gas-phase proton-transfer reaction InCl₂I + HI → InClI₂ + HCl
functional: PW6B95-D3(BJ)//ωB97X-D3(BJ)
298 K reaction enthalpy: -31.3 kJ/mol

the reaction 7 Al(CH3CH(CH2)CH3)3(g) + 2 Ni(CH2CHCH2)2(g) → Ni2Al3(s) + 4 Al(CH3CH(CH2)CH3)2(CH2CHCH2)(g) + 13 CH3C(CH2)CH3(g) + 13/2 H2(g)
functional: r2SCAN+rVV10//rev-vdW-DF2
remark: this method missed its lab check, putting depositions too far uphill
reaction energy (electronic): 5.23 eV
free energy change of the reaction at 200 °C, 1 bar of each gas: -6.71 eV
free energy change of the reaction at 300 °C, 1 bar of each gas: -8.84 eV
free energy change of the reaction at 400 °C, 1 bar of each gas: -10.97 eV

4H-SiC, Be-P pair (Be_Si–P_Si), 4H polytype, charge 0, spin 1/2, on the hexagonal site of Si and the quasi-cubic site of Si, about C1 symmetry, nucleus: C with 4 Si at 1.89 to 1.90 Å, 2.96 Å from the atom with the most spin
functional: PBEsol on HSE06 geometries
isotropic HFCC for ¹³C: 8.23 MHz
b(¹³C) (where A∥ = a + 2b): 7.21 MHz
net spin within the atom's Voronoi cell: 0.065 electrons

amorphous In-Zn oxide (In:Zn = 5:1), In atom (bonded to 6 O at 2.12 to 2.34 Å) (the 2nd highest in coupling of 3 such), defect-free, quenched sample 4
functional: LAK on r2SCAN geometries
remark: such values missed their lab check, which had only other elements; a learned potential made the glass; the sign means little, as η is near 1
¹¹⁵In nuclear quadrupole coupling constant (C_Q): -126 MHz

wurtzite AlN (space group P63mc), K on Al's site, charge -1, spin 1/2, about Cs symmetry, nucleus: N with 4 Al at 1.86 to 1.90 Å, 2.73 Å from the atom with the most spin, mean of 2 alike
functional: hybrid DFT (HSE06)
¹⁴N isotropic hyperfine coupling constant: 4.67 MHz
dipolar hyperfine coupling T of ¹⁴N (A∥ = A_iso + 2T): 2.64 MHz
¹⁴N quadrupole coupling constant e²qQ/h: -0.24 MHz
quadrupolar asymmetry parameter η_Q: 0.34
net spin within the atom's Voronoi cell: 0.044 electrons
s-orbital spin population in the atom's PAW sphere: 0.002 electrons

Si (space group Fd-3m), Nb on Si's site at the Frank partial of interstitial type, Burgers vector 1/3⟨111⟩, line along ⟨110⟩, fault plane (111), core structure: 5/7 ring, with every atom fourfold, one defect per 15.4 Å of line
functional: DFT (r2SCAN)
nearest-neighbor distance of Nb in bulk, q = 0: 2.51 Å
Löwdin atomic charge on Nb in the bulk (q = 0): 0.60 e
Hirshfeld magnetic moment of Nb in the bulk in charge state 0: 0.73 Bohr magnetons
relaxation volume in the bulk, charge state 0: 10.0 Å^3

non-crystalline In–Ga–Zn oxide with [In]:[Ga]:[Zn] = 4:1:1, In atom (neighbours O at 2.11, 2.12, 2.14, 2.19, 2.24 and 2.38 Å; nearest metal In at 3.13 Å; 4.39 Å from the defect) at an O vacancy with one H 2.0 Å away (charge 0; as H on metal; the missing O was bonded to 3 In and 1 Zn; the metals nearest to the vacant site are In at 1.9 Å, Ga at 1.9 Å, In at 2.5 Å, In at 3.0 Å and Zn at 3.0 Å)
functional: LAK on r2SCAN geometries
remark: not checked against measurements; a learned potential made the glass; the structure isn't a minimum in HSE06; it may ionize in a larger cell; the isotropic part lacks core polarization; this form is never the stable one in HSE06
¹¹⁵In isotropic hyperfine coupling constant: 23.7 MHz
principal ¹¹⁵In hyperfine coupling constant of least magnitude: 22.9 MHz
principal value of A(¹¹⁵In) with the second-largest magnitude: 23.2 MHz
largest-magnitude principal value of the ¹¹⁵In hyperfine tensor: 24.8 MHz

Ga vacancy in the interface region of an Al₂O₃ overlayer on Ga-terminated GaAs(001), 3.2 Å into the GaAs from interface 1, the upper cation-terminated (001) face of GaAs against Al2O3, at a site bonded to 4 As, Fermi level at the VBM of GaAs, against α-Ga
functional: hybrid DFT (HSE06)
remark: one site in one model; includes a wider rearrangement of the stack; not converged with the cell's size; a hybrid's energy for a metal is a doubtful reference; not checked against measurements
formation energy for a defect charge of 0: 2.53 eV

amorphous In-Ga oxide (In:Ga = 1:2), O atom (neighbours Ga at 1.86 Å (which has 3 O), Ga at 1.87 Å (4 O), Ga at 2.33 Å (5 O); 3.0 Å from the defect) at an O vacancy with one H 3.7 Å away (charge 0; as H on metal; the missing O was bonded to 3 Ga; the metals nearest to the vacant site are Ga at 1.7 Å, In at 2.2 Å, In at 2.3 Å, In at 3.0 Å and Ga at 3.4 Å)
functional: DFT (r2SCAN)
remark: not checked against measurements; a learned potential made the glass; this form is never the stable one in HSE06
¹⁷O isotropic hyperfine coupling constant: -19.8 MHz
¹⁷O hyperfine principal value (smallest in magnitude): -12.2 MHz
oxygen-17 principal hyperfine parameter A of intermediate magnitude: -12.5 MHz
principal value of A(¹⁷O) with the largest magnitude: -34.8 MHz

bilayer of α-In2Se3-type Al2Te3 (fourfold side down) on α-In2Se3-type Al2Te3 (fourfold side up) in AcBbA BaAcB stacking, registry given bottom first, anions in caps
functional: rev-vdW-DF2 in Quantum ESPRESSO on VASP's geometries
remark: not checked against measurements
potential step (top vacuum minus bottom vacuum): 0.3 mV

an antiparallel bilayer of CdCl2 on SnSe2 midway between AbC AcB and AbC BaC stacking, sites lettered from the bottom, anions in capitals, strained to a common lattice
functional: optB86b-vdW
remark: not checked against measurements
potential step (top vacuum minus bottom vacuum): 67.1 mV

zinc-blende ZnSe, C dopant on a Se site (C_Se), charge state -2, free-carrier scattering neglected, defect concentration 1 × 10²⁰ cm⁻³
functional: PBEsol (partly with r2SCAN force constants) + T-matrix and Boltzmann transport
remark: the same calculation in r2SCAN missed its lab check on dopants that give free carriers; the defect's scattering is probably a little low
average phonon-defect scattering rate at 0.5 THz due to force-constant changes only: 0.032 ns⁻¹
average phonon-defect scattering rate at 1 THz due to force-constant changes only: 0.61 ns⁻¹
average phonon-defect scattering rate at 1.5 THz due to force-constant changes only: 9.5 ns⁻¹
average phonon-defect scattering rate at 2 THz due to force-constant changes only: 63 ns⁻¹
average phonon-defect scattering rate at 3 THz due to force-constant changes only: 72 ns⁻¹